DFT results

La2Rh2Pd (space group Immm), (100) surface, 4.6 Å film | vdW-DF2 | mean density of states in a window of roughly ±0.2 eV centred on E_F 0.609 states/eV per atom